Q: What does PET-OMAD-S (machine-learned potential) give for Si_As (next to 2 Al and 2 Ga) in monoclinic Al1 As3 Ga2 (No. 3) (1 in 12)?
A: The ΔE_sub is 1.4 eV.

Task: estimate the DFT-PBEsol result for Au substituting for Ir in TaIrSi (Pnma) (1 in 8).
Answer: near-Fermi-level density of states (DOS, window half-width ≈ 0.4 eV) 0.366 states/eV per atom